| Crystal | System | Theory | Remark | Result |
|---|---|---|---|---|
| low-density amorphous InGaZnO4 (4.75 g/cm³) | In atom (bonded to 6 O; 3.32 Å from the defect) at interstitial H (charge -1; as H on metal; nearest metals In at 1.9 Å, Zn at 1.9 Å, In at 2.3 Å, Ga at 3.1 Å and In at 3.3 Å) | r²SCAN | not checked against measurements; a learned potential made the glass; usually not the lowest form at this charge; includes a lasting rearrangement of the glass; without the cell's charged background, about 0.2 eV higher per unit of positive charge; with the core hole its sign may differ | initial-state In 1s core-level binding energy shift relative to the In average in the defect-free film -0.15 eV; initial-state contribution to the In 1s binding energy shift, referenced to the same atom with no defect present 0.05 eV |
| cyclo[C(CH2CH3)(SiI3)CHCHCHCH] adsorbed on Si-terminated CoSi2(111) | - | rev-vdW-DF2 | this method missed its lab check on binding energies | free energy of adsorption with harmonic vibrational contributions at 200 °C and 10 Pa 0.66 eV; free energy of adsorption with harmonic vibrational contributions at 300 °C and 10 Pa 0.96 eV; free energy of adsorption with harmonic vibrational contributions at 400 °C and 10 Pa 1.24 eV |
| CH3OH(ads) → CH3(ads) + OH(ads) on NiSi(010) (Ni–Si termination, axis order b < a < c) | - | harmonic transition-state theory on r2SCAN+rVV10//rev-vdW-DF2 | the same calculation in rev-vdW-DF2 missed its lab check on barriers | decadic logarithm of the forward rate coefficient in s⁻¹ at 200 °C 3.5; decadic logarithm of the forward rate coefficient in s⁻¹ at 300 °C 5.4; decadic logarithm of the forward rate coefficient in s⁻¹ at 400 °C 6.7; log10 of the reverse rate constant in s⁻¹ at 300 °C, per site at unit coverages -12.5; log10 of the reaction probability per incident gas molecule at 300 °C -2.0 |
| aqueous cleavage of the Ge-Cl bond of Ge(OH)3-Cl by HF with H3O⁺ | 3 further explicit waters, etchant at 1 mol/L, its parts already together, associative path | ωB97M-V/C-PCM//B3LYP-D4 | this method missed its lab check | Gibbs free energy of association of the separated reactants into the reactant complex at 25 °C 34.1 kJ/mol; Gibbs energy of activation for TS1 measured from the separated reactants (Ge-F formation and H transfer, 25 °C) 30.7 kJ/mol; ΔG_IM relative to the sum of the isolated reactants (adduct intermediate, T = 25 °C) 30.1 kJ/mol; Gibbs energy at 25 °C of the second transition state, where the germanium–chlorine bond breaks, referenced to infinitely separated reactants 59.4 kJ/mol; Gibbs free energy of the product complex relative to the separated reactants at 25 °C 61.9 kJ/mol |